Computed values

We ran r2SCAN+rVV10 on the reaction SiH4(g) → SiH3* + H* (dissociative adsorption) at the two atoms of one dimer (bare Si and bare Si) on Si(001)-2×1, clean, simulated with four surface dimers per cell (1.18 nm² simulation cell) and found that its Si-Si bond length of the newly formed bond in the product is 2.35 Å and its H-Si bond length of the newly formed bond in the product is 1.49 Å.
We ran HSE06 on r2SCAN+rVV10 geometries on rocksalt-structured AlN with substitutional Lu at a cation fraction of 50% (zero external stress, random alloy modelled by one Al24Lu24N48 SQS) (remark: the same calculation in r2SCAN+rVV10 missed its lab check) and found that its relative energy (wurtzite phase = 0) is 182.6 meV per formula unit.